Calculated properties

Crystal  Symmetry  Functional  Result  measured
rhombohedral Rb4Au7Sn2  R-3m, no. 166  DFT (r2SCAN)  D_calc 8.22 g/cc; decomposition energy (negative if stable) -24 meV/atom; E_coh 2.96 eV per atom; DOS(EF) 0.25 per eV per atom  -
tetragonal Cs2InH5  P4/mmm, no. 123  r²SCAN+rVV10  D_calc 3.72 g/cc; decomposition energy (negative if stable) 23 meV/atom; E_coh 2.17 eV per atom  -
tetragonal Sr5Ga3  I4/mcm, no. 140  DFT (r2SCAN)  D_calc 3.79 g/cc; decomposition energy (negative if stable) 12 meV/atom; E_coh 2.56 eV per atom; DOS(EF) 0.57 per eV per atom  -
monoclinic Zn2Pt3O8  C2/m, no. 12  r²SCAN+U  D_calc 9.32 g/cc; decomposition energy (negative if stable) 40 meV/atom  -
trigonal ZrSn2O6  P-31m, no. 162  r²SCAN+rVV10  D_calc 6.46 g/cc; decomposition energy (negative if stable) 101 meV/atom; E_coh 5.80 eV per atom  -
tetragonal ordered YMg0.75Zn0.25  P4/mmm, no. 123  DFT (r2SCAN)  D_calc 3.88 g/cc; decomposition energy (negative if stable) 5 meV/atom; E_coh 3.06 eV per atom; DOS(EF) 0.83 per eV per atom  -
monoclinic K2Cu2ThS4  C2/m, no. 12  r²SCAN+rVV10  D_calc 4.60 g/cc; decomposition energy (negative if stable) 0 meV/atom; E_coh 4.62 eV per atom  -
V2OF5  P1  DFT (r2SCAN)  D_calc 3.53 g/cc; decomposition energy (negative if stable) -2 meV/atom; E_coh 5.23 eV per atom  -
α-dizirconium oxide phosphate  -  DFT (r2SCAN)  D_calc 3.72 g/cc; decomposition energy (negative if stable) -25 meV/atom; E_coh 6.45 eV per atom  -
rock salt yttrium monoantimonide  -  DFT (r2SCAN)  D_calc 5.85 g/cc; E_coh 4.73 eV per atom; DOS(EF) 0.108 per eV per atom  density 5.97 g/cm³ (cubic), cohesive energy 911 kJ/mol (heats of formation)
tetragonal Cd4BeSe5  I-4, no. 82  DFT (r2SCAN)  D_calc 5.46 g/cc; decomposition energy (negative if stable) 19 meV/atom; E_coh 2.85 eV per atom  -
Tb4PtZn3  P4/mmm  DFT (r2SCAN)  D_calc 9.61 g/cc; decomposition energy (negative if stable) 18 meV/atom; DOS(EF) 0.73 per eV per atom  -